TiRuAl6 in P4/mmm by PET-OMAD-S (machine-learned potential) -> bulk modulus B0 114 GPa
orthorhombic FeIr3 in #69 by r2SCAN (remark: doubtful) -> atomic volume 13.8 Å3/atom